Task: estimate the r2SCAN on r2SCAN+rVV10 geometries result for a free-standing (001) film of 6 cation layers cut from polar orthorhombic (Pca21) ZrO2 (polar axis c, 1×2 cell, with 2 × (OH⁻ added on the positive face and H⁺ added on the negative face), doped with 1 Ti for Zr per 53 Å² cell, dopants in the outermost cation layer at the polarization's positive face) (remark: the same calculation in r2SCAN+rVV10 missed its lab check).
Answer: segregation energy from the film's middle (negative if favorable) -0.932 eV per Ti

Task: estimate the r2SCAN on r2SCAN+rVV10 geometries result for an unsupported (100) nanosheet comprising 6 cationic layers of orthorhombic Pca21-HfO2 (polar axis c, 1×2 cell, bare, doped with 1 Ti for Hf per 51 Å² cell, dopants in the outermost cation layer) (remark: the same calculation in r2SCAN+rVV10 missed its lab check; the doped film is only metastable with the dopants in the middle).
Answer: segregation energy from the film's middle (negative if favorable) -0.742 eV per Ti